DFT results

According to r2SCAN+rVV10, AsPSr₂Zn (Cmc2₁) has an effective mass of electrons of 0.23 mₑ.

According to hybrid DFT (HSE06), CaLaCrWO6 (Pc) has a calculated minimum direct band gap of 1.37 eV.

According to DFT (r2SCAN), La₂₁Mn₈Sn₇C₁₂ (lanthanum manganese tin carbide) (Fm3̄m) has an electronic density of states at the Fermi level N(EF) of 0.70 per eV per atom.

At the r2SCAN+U shifted to the HSE06 gap level, CaVO₃ (calcium vanadium oxide) (P1̄) shows a direct absorption onset at α = 1 μm⁻¹ of 3.03 eV, a calculated energy difference ΔE (absorption onset minus band gap) of 0.14 eV, a direct absorption onset at α = 10 μm⁻¹ of 3.25 eV, a direct optical absorption coefficient α at λ = 589 nm of 0.00 per μm and an ideal solar cell efficiency for a 0.5 μm thick absorber with direct absorption only of 4.2 %.